DFT results

Aurivillius-phase SrBi2Ta2O9 (Cmc21), In on Sr's site / r2SCAN with HSE06 band edges + a polaron self-interaction correction (remark: a charge may not be stable; such peaks were too low in GaN; this method missed its lab check on levels) / photoluminescence peak energy for radiative recombination of a valence-band hole with the defect in charge state 0: 1.91 eV
reaction Ir(CH2CHCHCH2)Cp(g) + 47/2 H2O2(g) → Ir(s) + 9 CO2(g) + 29 H2O(g) / RPBE//rev-vdW-DF2 (remark: this method missed its lab check, putting depositions too far uphill) / electronic reaction energy ΔEr: -76.10 eV / Gibbs reaction energy at 200 °C, all gases at 1 bar each: -85.19 eV / Gibbs reaction energy at 300 °C, all gases at 1 bar each: -87.00 eV / Gibbs reaction energy at 400 °C, all gases at 1 bar each: -88.75 eV
wet-etch step in which aqueous OH⁻ and N(CH₃)₄⁺ together break the Si-O bond of the SiO₂ model Si(OH)F₂-OSiH₃, 3 additional explicit water molecules, 1 M preassociated etchant, associative pathway / PBE0-D3(BJ)/SMD//B3LYP-D4 (remark: this method missed its lab check; the change with temperature is unreliable) / log10(k_Eyring/s⁻¹) per bond at 80 °C with 1 mol/L pre-associated etchant: 4.0
[Ti(C₈H₅O₄)(OH)₃(H₂O)₂] dissolved in water, octahedral, singlet, ligand bound by 1 carboxyl O, protonated at carboxyl O; ligand, in any protonation state: phthalate / ωB97M-V/SMD//B3LYP-D4 with 12 explicit outer waters / net intrinsic atomic orbital charge of the outer-sphere water molecules: 0.11 e
N segregated to the coincidence interface between W(001) and TiN(001), areal solute density 1/0.80 nm⁻², commensurate 8:9 surface cells, θ = 45°, ε(TiN) = -0.2%, -0.2% / r²SCAN (remark: not checked against measurements; an idealized interface, with no sites tried inside the TiN) / free-surface segregation energy from an interstitial site in bulk W (negative if bound), solute on the W fracture surface: -4.17 eV
gaseous SnHCl3⁺, doublet, cation of: trichlorohydridotin / ωB97X-D3(BJ) / Sn Hirshfeld charge: 0.73 e / H Hirshfeld charge: 0.04 e / lowest Hirshfeld partial charge on any Cl atom: -0.01 e / highest Hirshfeld charge on any Cl atom: 0.12 e / unpaired spin population on tin from Hirshfeld analysis: 0.01 / unpaired spin population on hydrogen from Hirshfeld analysis: 0.00
Ru (elemental ruthenium) (No. 194), Ru-site Rh at the energy barrier top for 1/3[1̄21̄0] shear on (101̄0) / r²SCAN / Q_Bader(Rh), site nearest the fault plane: -0.22 e / shortest interatomic distance from Rh at the site adjacent to the fault plane (closest site): 2.577 Å / net atomic charge of Rh from Bader analysis, far from the fault: -0.23 e / nearest-neighbor distance of Rh far from the fault: 2.651 Å / V_rel (far from the fault): 0.2 Å^3
anatase titanium(IV) oxide, Taᵢ center / DD-RSH-CAM (remark: this charge state isn't settled) / nearest-neighbour Ta–O distance, charge state +5: 1.84 Å / nearest-neighbour Ta–O distance, charge state +4: 1.86 Å / nearest-neighbour Ta–O distance, charge state +1: 1.91 Å
ScAuGe (No. 186), r2SCAN-optimized geometry / LAK / a-axis ρ₀λ figure of merit in the constant-mean-free-path approximation: 144 ×10⁻¹⁶ Ω m² / ρ₀λ product along c (constant mean free path approximation): 159 ×10⁻¹⁶ Ω m² / ρ×λ figure of merit (constant mean free path, from the isotropic average of the conductivity tensor): 149 ×10⁻¹⁶ Ω m²
(OH + H)/Si₀.₅Ge₀.₅(100) (one Si–OH and one Ge–H per dimer, alternate sides of the row), etch step (*Ge)(*GeH)(*Si)Si(OH) + HF(g) → (*Ge)(*GeH)(*Si)SiF + H2O(g) (HF replacing OH), reacting Si initially bonded to O (1.66 Å), Si (2.36 Å), Ge (2.40 Å) and Ge (2.47 Å), breaking the 1.66 Å bond, cell area 1.22 nm² / rev-vdW-DF2//r2SCAN+rVV10 (remark: not checked against measurements; one random arrangement of the alloy) / ΔE_ads prior to reaction (< 0 when bound): -0.67 eV / E(separated products) − E(separated reactants): -0.38 eV / E(adsorbed products) − E(separated reactants): -0.67 eV / desorption energy E_des of the volatile product: 0.29 eV
gas-phase reaction Bi(SMe)3 → Bi(SMe)2 + SMe / ωB97M-V//PBE0-D3(BJ) (remark: not checked against measurements) / enthalpy of bond dissociation at 298 K: 206.3 kJ mol⁻¹ / ΔG (298 K, 1 bar): 156 kJ mol⁻¹ / ΔG (500 K, 1 bar): 120 kJ mol⁻¹ / ΔG (700 K, 1 bar): 84 kJ mol⁻¹
reaction Co(EtCp)* + O* → Co(cyclo[C(CHCH3)CHCHCHCH])* + OH* on Co(0001) / rev-vdW-DF2 (remark: this method puts whole depositions too far uphill) / ΔE of reaction with adsorbates at infinite separation: 0.44 eV
reaction Al(N(CH3)2)* + H* → Al* + HN(CH3)2* on Al-terminated θ-CuAl2(001) / RPBE//rev-vdW-DF2 (remark: the saddle is only one stage's, and another may be higher; DFT didn't follow the whole path) / energy barrier measured from the isolated adsorbed reactants: 1.02 eV
vacuum-separated Hf₀.₅Zr₀.₅O₂ (110) slab containing 8 cation layers and constructed from the monoclinic structure (space group P21/c), clean surfaces, Hf and Zr occupying alternate lattice planes / r2SCAN+rVV10 (remark: not checked against measurements; the k-mesh can miss a band edge) / depth of the valence band maximum below the higher of the two surface vacuum levels: 5.97 eV / E_vac − E_VBM at the surface with the lower E_vac: 5.93 eV / electron affinity (E_vac − EC), higher-E_vac face: 1.84 eV / electron affinity χ at the face with the lower vacuum level: 1.80 eV / theoretical E_gap (counting any surface states): 4.13 eV
periodic stack of TiO₂ and ZrO₂ (001) layers sharing one rutile lattice, 7 and 1 cation planes in turn, stress-free, space group Pmna, the ideal rutile cell's axes a ≤ b, single domain at 0 K and fixed strain / GGA-PBEsol (remark: the same calculation in r2SCAN+rVV10 missed its lab check; undoped rutile TiO2 comes out much too soft) / lowest principal static dielectric constant: 161 / intermediate principal static relative permittivity: 169 / static dielectric constant εs (largest principal component): 347
gas-phase reaction of RhCl(PF₃) with NH₃ giving the oxidative-addition product RhH(NH₂)Cl(PF₃) / CCSD(T)//ωB97X-D3(BJ) (remark: the same calculation in ωB97M-V missed its lab check on activation energies; its basis overbinds saddles with such heavy atoms, so the barrier is probably too low) / H(TS) − H(separated reactants) at 298 K on the triplet (S = 1) surface: 90.8 kJ mol⁻¹